Simulation summary

## gas-phase reaction TeCl(NiPr2) → TeCl + NiPr2
CCSD(T)//PBE0-D3(BJ) results
remark: not checked against measurements; spin-orbit coupling is treated only roughly
BDE_298: 200.7 kJ/mol

## α-cristobalite SiO₂(101) slab bearing 4.9 single silanols (≡Si-OH) per square nanometer of surface, band of the O-H stretch of weakly hydrogen-bonded OH bonded to Si (2 modes per cell) at the reacting site before the step O-H* + HfBr4 → O-HfBr3* + HBr, A_cell = 1.6 nm²
DFT-PBEsol results
remark: not checked against measurements
IR intensity per cell with the field normal to the surface: 29 km/mol

## diamond cubic silicon in Fd3̄m, gold–hydrogen complex (Au_Si–Hᵢ), total magnetic moment 1 μB for q = +1 and 2 μB for q = 0
DD-r²SCAN results
remark: the spin is unsure; such values missed their lab check
relaxation energy in charge state +1, from the equilibrium geometry of charge state 0: 0.08 eV
Huang–Rhys factor for lattice relaxation after the charge-state change 0 → +1, evaluated in charge state +1: 3.6
effective phonon energy ħΩ in charge state +1, along the +1/0 configuration coordinate: 21 meV
relaxation energy in charge state 0, from the equilibrium geometry of charge state +1: 0.08 eV
Huang–Rhys factor for lattice relaxation after the charge-state change +1 → 0, evaluated in charge state 0: 4.0
effective phonon energy ħΩ in charge state 0, along the +1/0 configuration coordinate: 21 meV

## wurtzite gallium nitride, tantalum interstitial (Taᵢ)
DD-RSH-CAM results
remark: a lower state may be missing; spin-orbit coupling matters here, and is left out; less sure for a partly filled d or f shell; an unsure finite-size correction; the guest may have taken a host atom's site; this method missed its lab check
(5+/3+) level relative to the valence band maximum: 1.20 eV
(5+/3+) level's depth below the conduction band minimum: 2.43 eV

## polar orthorhombic HfO₂ (space group Pca2₁), epitaxially strained to the (111) plane of the polar phase at -1% biaxial strain, in its own lowest-energy orientation
DFT-PBEsol results
remark: not checked against measurements
short lattice constant of the pseudocubic cell: 4.999 Å
intermediate pseudocubic lattice constant: 5.025 Å
long-axis lattice parameter of the pseudocubic cell: 5.205 Å

## niobium in Im3̄m, molybdenum-vacancy complex (Mo_Nb–V_Nb), at the energy minimum of the migration path
DFT-PBEsol results
remark: a rival form or path lies close; this method missed its lab check
defect relaxation volume: -10.3 Å^3

## gaseous Pb(OH)⁻, triplet, anion of: hydroxolead
PBE0-D3(BJ)//ωB97X-D3(BJ) results
remark: the singlet is spin-contaminated, so the true gap is probably about twice this
triplet-to-singlet electronic energy change: 0.21 eV

## Ru(0001), with a quarter layer of O in hcp hollows (2×2), O atom (bonded to H and C; donating an H bond to O) of intact adsorbed tBuCOOH, coverage 0.99 per nm²
PBEsol ΔSCF on r²SCAN+rVV10 geometries results
remark: its lab check passed, but had no case like this
BE(O 1s) relative to the Fermi edge with single-line experimental calibration: 533.15 eV

## hydroxylated m-ZrO₂(1̄11) with 4.5 bridging OH/nm², MoCl5 adsorbed on a full inhibitor layer of acetylacetone (enol) (bound by Hacac + OH* → C5H7O2* + H2O; 3.0 per nm²), less one molecule per cell,, slab cell with a surface area of 1.33 nm²
transition-state theory on r²SCAN+rVV10 results
remark: not checked against measurements; the reference layer relaxed to a lower form; with estimated vibrations
Arrhenius Ea for molecular desorption at 400 °C: 0.63 eV
lg(A/s⁻¹) for desorption of the undissociated molecule, T = 400 °C: 16.5
log10 of the molecular desorption rate constant in s⁻¹ at 250 °C: 10.4
log10 of the molecular desorption rate constant in s⁻¹ at 400 °C: 11.8
log10 of the molecular desorption rate constant in s⁻¹ at 550 °C: 12.7

## the gas-phase dissociative ionization e⁻ + ScI2(OH) → ScI2 + OH⁺ + 2 e⁻
r²SCAN-D4//ωB97X-D3(BJ) results
remark: not checked against measurements
thermodynamic threshold energy at 0 K: 18.55 eV

## bixbyite indium oxide, sulfur on the oxygen site (S_O), net spin moment: 0 μB for charge +4, 1 μB for charge +3, metastable defect configuration for charge +4
DD-r²SCAN results
remark: the same atoms are lower as another defect; one charge is never the lowest (negative U); one vibration describes it poorly; from an extrapolated curve; such values missed their lab check
Huang–Rhys factor for lattice relaxation after the charge-state change +3 → +4, evaluated in charge state +4: 45
Huang–Rhys factor for lattice relaxation after the charge-state change +4 → +3, evaluated in charge state +3: 120

## an isolated pair of neutral P and Xe atoms, lowest electronic state found, relative to the separate atoms
scalar-relativistic ωB97M-V results
remark: not checked against measurements
pair potential V(r) at r = 0.25 Å: 8496.6 eV
pair potential V(r) at r = 0.3 Å: 5672.3 eV
pair potential V(r) at r = 0.35 Å: 3877.5 eV
pair potential V(r) at r = 0.4 Å: 2721.1 eV
pair potential V(r) at r = 0.45 Å: 1977.9 eV
pair potential V(r) at r = 0.5 Å: 1484.1 eV

## prereaction complex for MoCl₅(g) + C₆H₅OH(g) → Mo(OC₆H₅)Cl₄(g) + HCl(g), doublet; second reactant: a molecular model of a phenolic hydroxyl; surface modeled: an oxidised carbon mask, or a resist
r²SCAN-D4//ωB97X-D3(BJ) results
remark: not checked against measurements
ΔH_298 with respect to the isolated reactants: -47.5 kJ/mol

## In-Ga-Zn oxide (amorphous, 3:2:1 metal atomic ratio), In atom (bonded to 4 O and 1 H; to 5 O without the defect; 1.89 Å from the defect) at interstitial H (charge -1; as H on metal; nearest metals Zn at 1.8 Å, In at 1.9 Å, Ga at 2.9 Å, Zn at 3.1 Å and In at 3.1 Å)
DFT (r2SCAN) results
remark: not checked against measurements; a learned potential made the glass; usually not the lowest form at this charge; without the cell's charged background, about 0.2 eV higher per unit of positive charge; with the core hole its sign may differ
initial-state indium 1s core-electron binding energy minus its mean value in the film without defects: 0.26 eV
initial-state ΔBE(In 1s) vs. the same atom without the defect: -0.08 eV

## bulk solid phase of CoCl₂ in R-3m, etch reaction CoCl2(s) + CH3OH(g) → CoCl(OCH3)(g) + HCl(g)
HSE06-D3(BJ)//r²SCAN+rVV10 results
remark: only r2SCAN+rVV10 has a lab check's verdict
energy of the overall reaction per atom removed: 3.11 eV

## addition channel of the gas-phase MoOCl₄ + N₂H₄ reaction leading to Mo(NH₂NH)(OH)Cl₄
transition-state theory with Eckart tunneling on ωB97M-V//ωB97X-D3(BJ) results
remark: not checked against measurements; may be far slower at low pressure
log10 k_HPL at 100 °C (k in cm³/molecule/s): -20.9
log10 k_HPL at 200 °C (k in cm³/molecule/s): -19.9
log10 k_HPL at 300 °C (k in cm³/molecule/s): -19.1
log10 k_HPL at 400 °C (k in cm³/molecule/s): -18.5

## fluorinated w-ZnO(101̄0) (11.9 F/nm²), reaction Zn* + 2 F* + 2 Sn(acac)2(g) → Zn vacancy + Zn(acac)2(g) + 2 SnF(acac)(g) at a top Zn atom (originally bonded to 4 F and 1 O), A = 1.34 nm² per surface cell
ωB97M-V//r²SCAN+rVV10 results
remark: r2SCAN+rVV10 missed its lab check on which materials etch; the surface is metastable, as it has a lower form
energy of the overall reaction per atom removed: 1.22 eV

## aqueous conversion of [La(C3H2O4)(H2O)8]⁺ (capped square antiprismatic, singlet, ligand bound by 1 carboxyl O) to [La(C3H2O4)(H2O)7]⁺ (square antiprismatic, singlet, ligand bound by 1 carboxyl O), balanced by liquid water; ligand, in any protonation state: malonate
ωB97M-V/SMD//B3LYP-D4 with no outer waters results
remark: not checked against measurements
standard ΔG at 25 °C: -4.0 kJ/mol

## initially bare Si0.5Ge0.5(100), with buckled dimers (p(2×2)), after adsorbing 6.5 F per nm², removal of one surface atom as GeF4(g), A = 1.23 nm² per surface cell
RPBE//r²SCAN+rVV10 results
remark: not checked against measurements; a rebuilt layer, which a real surface needn't reach; an upper bound; one random arrangement of the alloy
lowest removal energy found among the sites, with any ligands supplied by the surface: 5.19 eV

## Ir_Ta substitutional defect in amorphous Ta₃₆Si₁₄N₅₀, mean of the per-site values
RPBE on r²SCAN geometries results
remark: not checked against measurements; a learned potential made the glass; some hops end in hardly any well; some hops differ from the host atom's; only 1 site gave a value; sites were chosen for an easy hop of the host's atom
vacancy-assisted diffusion activation energy measured from the Ta self-diffusion value (difference of migration barriers, less the binding to the vacancy): 0.52 eV

## gaseous Ru(dmae)⁻, quintet, anion of: (2-dimethylaminoethoxo)ruthenium
r²SCAN-D4//ωB97X-D3(BJ) results
relative electronic energy of the triplet (quintet = 0): 0.36 eV

## single Al atom on suspended single-layer 1T-HfS₂ with one V_S in the top face, transition-state structure for through-plane migration across the sheet
r²SCAN+rVV10 results
remark: the spin state depends on the k-mesh
m_Hirshfeld(Al): 0.01 μB
spin moment of the whole cell (N↑ − N↓): 1 μB

## gas-phase oxidative addition Pt(acac)2 + SiH4 → PtH(SiH3)(acac)2, acac: acetylacetonate
PW6B95-D3(BJ)//ωB97X-D3(BJ) results
remark: the same calculation in ωB97M-V missed its lab check on activation energies
enthalpic barrier at 298 K from infinitely separated reactants along the singlet reaction path: 110.8 kJ/mol

## product complex of the gas-phase abstraction Co(tmeda)Cl2 + SiH3 → Co(tmeda)Cl + SiH3Cl, triplet; tmeda: tetramethylethylenediamine
ωB97X-D3(BJ) results
remark: spin-contaminated
α minus β electron population on the first reactant's atoms: 2.02